Calculated properties

## otherwise hydrogen-saturated 2×1 silicon (001) surface, band of the antisymmetric Ge-H stretch of GeH3 bonded to Ge (2 modes per cell) at the reacting site before the step GeH3* → GeH* + H2(g) (at the two atoms of one dimer (Ge-GeH3 and Ge-H)), computational cell 2.4 nm² in area
rev-vdW-DF2 results
remark: not checked against measurements
absolute IR intensity A per cell (E-field perpendicular to the surface): 7.3 km/mol

## interstitial H in amorphous In-Ga-Zn oxide (In:Ga:Zn = 4:1:1), 174-atom sample no. 3
HSE06 (relaxed in HSE06) results
remark: a learned potential made the glass; the activation energy is too high, to judge by measurements
migration energy for long-range transport measured from the global-minimum site, charge state +1: 1.21 eV

## Mg3CdTe4 in P-43m, interstitial Ti, an ordered alloy
DD-RSH-CAM results
remark: a lower state may be missing; this method missed its lab check on levels
photoluminescence linewidth at 300 K for recombination of a valence-band hole with the defect in charge state +1: 0.29 eV

## AlFI* dissociation to AlF* + I* on the (110) face of Al-terminated D0₂₃ (ZrAl3-type) ZrAl₃
rev-vdW-DF2 results
remark: this method puts whole depositions too far uphill
reaction energy E_rxn, non-interacting separate adsorbates: 0.09 eV

## W_Mo substitutional defect at the coincidence-site interface of tetragonal-phase MoSi₂(110) and Ti-terminated TiN(111), substitutional solute on the Mo sublattice at 3.5 Å from the interfacial plane, 0.71 nm² per solute, 4:9 supercell matching, rotation 0.1°, in-plane strain in TiN of 0.9% and 0.6%
DFT-r2SCAN results
remark: not checked against measurements; an idealized interface, with no sites tried inside the TiN
solute binding energy relative to a substitutional site in bulk MoSi₂, negative if bound: 0.01 eV

## bond-breaking step HCOOH* → CHOH* + oxygen adatom on molybdenum (110) with a preadsorbed (CH₃)₃CN density of 2.9 nm⁻², slab area 1.75 × 10⁻¹⁴ cm² per cell
r2SCAN+rVV10//rev-vdW-DF2 results
remark: the same calculation in rev-vdW-DF2 missed its lab check on clean surfaces' barriers
forward activation barrier from the adsorbed reactant: 0.40 eV
reverse activation energy relative to the separately adsorbed products: 1.88 eV

## TaN(001)/monoclinic HfO₂(001)/TaN(001), Cl on O's site (2.2 Å into the monoclinic HfO2(001) from the electrode's outer plane; nearest its centre are Cl at 0.0 Å, Ta at 2.5 Å and Hf at 2.5 Å) in a stack
PBEsol on r2SCAN geometries results
remark: atoms' shifts narrowly missed their lab check; one small model of the interface; the stack has a lower, rebuilt form
defect-induced initial-state O 1s CLS of a single atom at 2.9 Å from the centre of the defect: 0.03 eV
defect-induced initial-state N 1s CLS of a single atom at 2.9 Å from the centre of the defect: 0.16 eV
change in O 1s binding energy on introducing the defect (initial-state model, single atom, lower in value of 2 kinds of site 3.1 Å from the defect centre): 0.14 eV
initial-state O 1s core-electron binding energy shift (ΔCEBE) induced by the defect on one atom lying 3.1 Å from its centre, the higher in value of 2 classes at that radius: 0.44 eV
defect-induced initial-state Hf 4f CLS of a single atom at 3.2 Å from the centre of the defect: -0.08 eV
defect-induced initial-state N 1s CLS of a single atom at 3.4 Å from the centre of the defect: 0.07 eV

## ordered In₀.₅Al₀.₅P in P-4m2, Ni_In defect
r2SCAN with HSE06 band edges results
remark: a charge may not be stable; a further charge may be stable; this method missed its lab check
upper limit of the stable charge-state range: 1 e

## bare amorphous InGaZnO4, etch step (*Br)(*OH)GaBr2 → the surface without it + GaBr3(g) (GaBr3 leaving; once the site has reacted with 3 HBr), at the Ga that starts bonded to O at 1.93, Br at 2.28, Br at 2.28 and Br at 2.39 Å, whose 1.93 Å bond breaks, 1.16 nm² cell
rev-vdW-DF2//r2SCAN+rVV10 results
remark: not checked against measurements; it's only for a move to another site; one patch of a glass that a learned potential made; the saddle may be that of another motion
E_a: 1.38 eV
E(TS) − E(adsorbed products): 1.30 eV
overall energy barrier (largest increase from any state to a subsequent one, including desorption): 1.97 eV

## pristine bixbyite-type Y₂O₃(111), surface Y atom (bonded to 5 O, and to O of the adsorbate; 0.8 Å below the adsorbate-free surface's top heavy atom; one of 2 alike) beside reacted MeOH (split into CH3O (on Y) and H (on O)), surface coverage 0.52 nm⁻²
r2SCAN on r2SCAN+rVV10 geometries results
remark: other products may be lower
net Bader charge of the yttrium atom in the ground state: 2.23 e
final-state partial charge on Y from Bader analysis, including the charge of the core hole: 2.55 e

## P on Ge's site with added H near the interface of pseudomorphic Si0.5Ge0.5 on Si(001), 3.5 Å deep in Si₀.₅Ge₀.₅, measured from interface 1
DFT-r2SCAN results
remark: one site in one model; the passivant doesn't stay bonded at the defect; not checked against measurements
defect passivation energy with a reservoir of H₂ molecules and a mid-gap Fermi level in Si₀.₅Ge₀.₅ (negative for an exothermic reaction): 0.91 eV

## monoclinic HfO₂, V_O–Si_Hf, O site type: 3 × Hf at mean 2.08 Å, spin polarization 1 μB at q = +1 and 0 μB at q = 0, metastable minimum used for q = +1
HISS results
remark: one charge is never the lowest (negative U); the host also self-traps holes; such values missed their lab check
photoluminescence linewidth at 0 K for recombination of a valence-band hole with the defect in charge state 0: 0.60 eV

## NbC in Fm-3m, Pt migration by the vacancy mechanism, on Nb's site, paired with a vacancy of Nb, rich limits set by the pure elements or spontaneous vacancies, ignoring other compounds
DFT-r2SCAN results
remark: this method missed its lab check; diffusion in real samples may be far faster
Q with thermal equilibrium vacancies (Nb-rich limit): 6.66 eV
Q with thermal equilibrium vacancies (C-rich limit): 6.60 eV

## amorphous In-Ga-Zn oxide (In:Ga:Zn = 2:1:3), Zn atom (bonded to 3 O; to 4 O without the defect; 2.65 Å from the defect) at an O vacancy holding one H (charge +1; as H on metal; the missing O was bonded to 2 In and 2 Zn; nearest metals Zn at 1.8 Å, In at 2.0 Å, In at 2.5 Å, Zn at 2.7 Å and In at 3.5 Å)
DFT-r2SCAN results
remark: not checked against measurements; a learned potential made the glass; without the cell's charged background, about 0.2 eV higher per unit of positive charge; with the core hole its sign may differ
ΔE_B(Zn 1s, initial state) with respect to the pristine-film Zn average: 0.79 eV
initial-state Zn 1s core-level binding energy shift relative to the same atom in the defect-free structure: 0.89 eV

## fluorine-on-oxygen substitutional defect in amorphous indium-gallium-zinc oxide (In:Ga:Zn molar ratio of 1:2:1), at an O site with original Ga–O bond lengths of 1.88, 1.93 and 1.98 Å
DFT-r2SCAN results
remark: a learned potential made the glass; not checked against measurements; one site in one model
Fermi level, counted upwards from the conduction band minimum, at which the ion takes two electrons and parts into a neutral O vacancy and a distant ion (charge +1): 1.03 eV

## amorphous Ga-Zn oxide (Ga:Zn = 1:2), Zn atom (bonded to 3 O and 1 H; to 3 O without the defect; 1.79 Å from the defect) at interstitial H (charge -1; as H on metal; nearest metals Zn at 1.7 Å, Zn at 1.8 Å, Zn at 1.9 Å, Zn at 2.6 Å and Zn at 3.3 Å)
HSE06 on r2SCAN geometries results
remark: such values missed their lab check; a learned potential made the glass; usually not the lowest form at this charge
C_Q(⁶⁷Zn): 22.3 MHz

## Mg at the (11-24)[1-100] symmetric tilt grain boundary in hcp Ru, 1.55 solute atoms per nm²
DFT-PBEsol results
remark: the same calculation in r2SCAN missed its lab check
minimum segregation energy over all sites, relative to the most stable bulk Ru site (negative if bound): -1.09 eV

## diamond-cubic Ge in Fd-3m, C on Ge's site next to Si on Ge's site, at the measured lattice, charge 0, C3v symmetry, local vibrational mode: the highest of 4, mainly a stretch of Si-C
DFT-PBEsol results
vibrational wavenumber in the harmonic approximation using a cell with 64 sites and a single k point: 588 cm⁻¹

## amorphous In-Ga-Zn-O (In:Ga:Zn = 1:1:2), O atom (bonded to 2 Ga and 1 Zn; 3.19 Å from the defect) at an O vacancy holding one H (charge +1; as H on metal; the missing O was bonded to 2 Ga and 1 Zn; nearest metals Ga at 1.7 Å, Zn at 2.1 Å, Ga at 2.4 Å, Zn at 3.5 Å and Zn at 3.6 Å)
LAK on r2SCAN geometries results
remark: such values missed their lab check; a learned potential made the glass
¹⁷O QCC (C_Q): 5.03 MHz

## the reaction CH3OH* → CH2OH* + H* on Ir(111) precovered with 2.9 CH2CHCH2 per nm², 1.03 nm² cell
rev-vdW-DF2 results
remark: this method missed its lab check on clean surfaces' barriers
forward activation barrier from the adsorbed reactant: 0.81 eV
reverse activation energy relative to the separately adsorbed products: 0.92 eV
apparent activation barrier, referenced to the gas-phase reactant: 0.30 eV

## an O vacancy near the interface of amorphous La2O3 on amorphous HfO2, 5.2 Å into the amorphous HfO2 from interface 2, at a site bonded to 3 Hf
TASK results
remark: one site in one model; includes a wider rearrangement of the stack; not converged with the cell's size; a lower structure may be missing; the same calculation in HSE06 missed its lab check
effective Hubbard correlation energy U of the defect at charge +1: -0.52 eV

## a single Al adatom on graphene under 3% of biaxial tension
transition-state theory on PBEsol with r2SCAN+rVV10's prefactor results
remark: the same calculation in r2SCAN+rVV10 missed its lab check on barriers
jump rate per path along the easiest diffusion direction at 25 °C: 7e+09 s⁻¹
jump rate per path along the easiest diffusion direction at 100 °C: 2.2e+10 s⁻¹
jump rate per path along the easiest diffusion direction at 250 °C: 8.1e+10 s⁻¹

## bare Rh(111), surface Rh atom (bonded to 9 Rh, and to O of the adsorbate; 0.1 Å above the adsorbate-free surface's top heavy atom) beside intact adsorbed tBuOH, coverage 1.01 per nm²
r2SCAN ΔSCF on r2SCAN+rVV10 geometries results
remark: its lab check passed, but had no case like this
Rh 3d5/2 core-level binding energy relative to E_F (calibrated against one experimental peak): 307.00 eV
E_B(Rh 3d5/2) − E_B(substrate Rh 3d5/2): -0.22 eV
Rh 3d5/2 initial-state shift vs. the substrate line: -0.28 eV
final-state term of ΔE_B(Rh 3d5/2) relative to the substrate peak: 0.06 eV

## baddeleyite (ZrO₂), Hf_Zr–Cl_O, charge 0, spin 1/2, on the O site with 3 Zr at a mean 2.09 Å, about C1 symmetry, nucleus: Zr with 6 O at 2.10 to 2.27 Å and 1 Cl at 2.44 Å, with the most spin
DD-PBE0 on HSE06 geometries results
remark: not checked against measurements
⁹¹Zr nuclear quadrupole coupling constant (NQCC): -25.2 MHz